the cobalt indium phosphide Co3In2P4 in P2_1/c, No. 14 was studied in r2SCAN+rVV10 (remark: the magnetic order is undecided), where its largest atomic moment equals 0.07 μB, its magnetisation equals 0.00 T, its size of the spin polarisation at Fermi level equals 5 % and its lead of parallel spins over the best other order equals 0.0 meV per magnetic atom.

the bismuth iron oxide BiFe3O6 in Pna2_1, No. 33 was studied in r2SCAN+U+rVV10, where its largest atomic moment equals 3.88 μB, its magnetisation equals 0.00 T and its lead of parallel spins over the best other order equals -153 meV per magnetic atom.

CrP2O7 in P-1, No. 2 was studied in r2SCAN+U, where its largest atomic moment equals 1.78 μB and its magnetisation equals 0.19 T.

Within SCAN, the beryllium boride Be3B14 in R3m, No. 160 (remark: the magnetic order is undecided) is found to have a largest atomic moment of 0.09 μB, a magnetisation of 0.05 T and a size of the spin polarisation at Fermi level of 7 %.

Within r2SCAN+rVV10, the gallium ruthenium oxide Ga2RuO7 in P1, No. 1 is found to have a largest atomic moment of 1.01 μB, a magnetisation of 0.03 T and a size of the spin polarisation at Fermi level of 1 %.

the titanium nickel nitride Ti5NiN in P4/nmm, No. 129 was studied in r²SCAN (remark: the magnetic order is undecided), where its largest atomic moment equals 0.27 μB, its magnetisation equals 0.00 T, its size of the spin polarisation at Fermi level equals 0.00 % and its lead of parallel spins over the best other order equals -1 meV per magnetic atom.

Within r²SCAN, the calcium ruthenium oxide Ca7Ru2O12 in R32, No. 155 is found to have a largest atomic moment of 1.48 μB, a magnetisation of 0.00 T and a lead of parallel spins over the best other order of -24 meV per magnetic atom.

Within r²SCAN, the neodymium titanium antimonide NdTi5Sb in P2_1/m, No. 11 (remark: 4f moments left out) is found to have a largest atomic moment of 1.15 μB, a magnetisation of 0.02 T and a size of the spin polarisation at Fermi level of 10 %.

intermetallic Hf2TiNbGa2 in Pmc2_1, No. 26 was studied in r²SCAN, where its largest atomic moment equals 0.80 μB, its magnetisation equals 0.00 T, its size of the spin polarisation at Fermi level equals 0.00 % and its lead of parallel spins over the best other order equals -37 meV per magnetic atom.

Within r2SCAN+rVV10, Co2NbMoS6 in C2/m is found to have a largest atomic moment of 2.13 μB, a magnetisation of 0.00 T, a size of the spin polarisation at Fermi level of 0.00 % and a lead of parallel spins over the best other order of -57 meV per magnetic atom.

Within r2SCAN+U, the magnesium titanium oxide MgTi2O4 in Imm2, No. 44 is found to have a largest atomic moment of 0.68 μB, a magnetisation of 0.00 T and a lead of parallel spins over the best other order of -47 meV per magnetic atom.

Na2OsF7 in P63mc was studied in r²SCAN, where its largest atomic moment equals 1.40 μB, its magnetisation equals 0.00 T and its lead of parallel spins over the best other order equals -4 meV per magnetic atom.